DFT results

Compound	Symmetry	Case	Functional	Remark	Mean electron effective mass [electron masses]
GaInYN3	No. 12	under 3 GPa	PBE	-	0.13
InAl2Sb3	P3m1	-	PBEsol+D3	-	0.06
2H-WS2	P63/mmc	-	LDA	-	0.47
AlScLa2O6	No. 148	-	SCAN	doubtful	2.41